DFT results

r2SCAN+rVV10 run on clean Ru(0001) surface, reaction [C2H5O]* + Hf(MeCp)2Me(OMe) → Me* + [C2H5O]Hf(MeCp)2(OMe) (Hf(MeCp)2Me(OMe) = methoxo(methyl)bis(methylcyclopentadienyl)hafnium) at a full inhibitor layer of ethanol (bound by EtOH → C2H5O* + ½ H2; 5.7 per nm²), A = 1.57 nm² per cell (remark: an unconfirmed saddle) finished: Bader charge of the reacting Ru atom at the transition state = 0.13 e, Bader charge of the reacting O atom at the transition state = -1.16 e, Bader charge of the reacting Hf atom at the transition state = 2.29 e, Bader charge of the reacting C atom at the transition state = -0.38 e